Calculated properties

## gas-phase abstraction from TiCl4 by GeH3 to form TiCl3 and GeH3Cl
CCSD(T)//ωB97X-D3(BJ) results
remark: the same calculation in ωB97M-V missed its lab check on transition metals' reaction enthalpies
heat of reaction ΔH at 298 K: -35.6 kJ/mol

## non-crystalline Si4O5N2, reaction Si-O + HBr → Si-Br + H-O of one molecule with one Si-O bond, at one 1.66 Å bond picked as typical, with the attacked Si bonded to 3 O and 1 N, and the leaving O to 2 Si at an angle of 93° to the bond
PBE0-D3(BJ) on r2SCAN+rVV10 geometries results
remark: not checked against measurements; a learned potential made the glass
pre-reactive complex energy relative to the separated reactants (free molecule and empty glass): 1.30 eV

## rhombohedral TiBaO3 (R3m), Sc-on-Ti substitution
DD-RSH-CAM results
nearest-neighbour distance d_NN of Sc (neighbour: O), charge +1: 2.02 Å
off-center displacement of Sc (charge state +1): 0.25 Å
nearest-neighbour distance d_NN of Sc (neighbour: O), charge -1: 2.08 Å
off-center displacement of Sc (charge state -1): 0.11 Å

## TiO on the mixed nitrogen/titanium-terminated TiN (100) surface
rev-vdW-DF2 results
nearest surface N distance from adsorbate Ti: 1.90 Å
shortest bond from adsorbate Ti to surface Ti: 2.78 Å
nearest surface Ti distance from adsorbate O: 2.00 Å
length of the Ti–O bond in the adsorbed state: 1.73 Å

## tetragonal Nb4N3 (I4/mmm), vacancy-assisted Mn migration, on Nb's site, paired with a vacancy of Nb
DFT-r2SCAN results
remark: not checked against measurements
binding energy of the solute–vacancy pair (positive values mean binding): 0.09 eV

## cleavage of the Si–Ge bond by HF in water for the SiH2(GeH3)-GeH3 cluster model of SiGe, 4 further explicit waters, etchant at 1 mol/L, associative path
ωB97M-V/SMD//B3LYP-D4 results
remark: this method missed its lab check; in ωB97M-V/SMD it lies below a neighboring minimum, so is no barrier from that side
G_rel(TS2) at 25 °C (Si–Ge bond rupture, isolated reactants = 0): 90.4 kJ/mol
ΔG‡ for H transfer via TS3 measured from the separated reactants at 25 °C: 87.9 kJ/mol

## Rh substituting for one Mo atom at a depth of 1.5 Å in Si-terminated Mo3Si(110)
rev-vdW-DF2 results
remark: this method missed its lab check on pure metals
energy to replace one molybdenum atom with rhodium using the elemental solids as reservoirs: 0.37 eV
segregation energy relative to the equivalent site 4.1 Å below the surface (negative if this site is favored): -0.22 eV

## tetragonal SiO2 (P42/mnm), rutile-type structure, in tension along [001], other stresses relaxed
DFT-r2SCAN results
σ_true (tension, ε = 1%): 6.29 GPa
σ_true (tension, ε = 2.5%): 14.9 GPa
σ_true (tension, ε = 5%): 27.4 GPa
σ_true (tension, ε = 7.5%): 37.8 GPa
σ_true (tension, ε = 10%): 46.3 GPa
σ_true (tension, ε = 12.5%): 53.0 GPa

## MoO2Cl2* → MoOCl2* + O* on Mo(321) already carrying 7.2 × 10¹⁴ CH3/cm², 1.11 nm² cell
harmonic transition-state theory on r2SCAN+rVV10//rev-vdW-DF2 results
remark: the same calculation in rev-vdW-DF2 missed its lab check on clean surfaces' barriers; the layer rearranges into a higher form than its reference, and a lower one may exist; the saddle has no imaginary mode on a rigid slab; the search may have missed a lower arrangement of the layer; may be too fast, as any rise to the separated fragments isn't counted
log10(k_f/s⁻¹) at 200 °C: 8.1
log10(k_f/s⁻¹) at 300 °C: 8.9
log10(k_f/s⁻¹) at 400 °C: 9.5

## cyclo[CH2CH2CH2CH2CH2] adsorbed on an Al/Cu-terminated θ-CuAl2(101) slab
rev-vdW-DF2 results
maximum C-C bond length within the adsorbate: 1.55 Å

## tetragonal Ti2N (P42/mnm), diffusion of interstitial Ar, at the highest saddle for diffusion in three dimensions, Ar next to 6 Ti and 6 N, host N displaced off the lattice sites
DFT-r2SCAN results
Ar LVM energy (lowest of 3 modes, fixed host): 18 meV
ħω_2 of Ar in the frozen host (ω_1 ≤ ω_2 ≤ ω_3): 32 meV
energy of the highest of the three local vibrational modes of Ar in a frozen host lattice: 45 meV

## SiH2I2 adsorbed on Si-terminated CoSi2(111) precovered with 1.3 iPr-amd per nm², 1.49 nm² cell, iPr-amd: N,N'-diisopropylacetamidinate
rev-vdW-DF2 results
remark: this method missed its lab check on clean surfaces
adsorption energy E_ads (negative = bound): -0.54 eV